## ordered Mg₀.₇₅Cd₀.₂₅S in Pmn2₁, temperature: 900, bands: hse06, carriers: holes, doping: 19
strained cells' stresses (r²SCAN) results
longitudinal modulus used as AMSET input: 87 GPa